compound  space group  method  result
EuNiSnGe₂  I4mm, #107  SevenNet-l3i5 (machine-learned potential)  average volume per atom 21 Å3/atom
Cu₂TlAlSe₄  Aem2, #39  r2SCAN  enthalpy of formation -0.5 eV per atom